We ran r²SCAN+D3(BJ) on a two-dimensional (2D) nanosheet of rhombohedral antimony telluride (2-layer stack) and found that its average nearest-neighbour interatomic distance is 3.027 Å, its thickness d from the bottommost to the topmost atom is 17.71 Å and its average interlayer spacing is 10.36 Å.
We ran PBEsol on the SnMg₂SiN₄(100) surface [I4̄, tetragonal] (d_slab = 4.7 Å) and found that its average nearest-neighbour interatomic distance is 1.898 Å, its vertical distance between the film's topmost and bottommost nuclei is 2.519 Å and its minimum nearest-neighbour distance is 1.748 Å.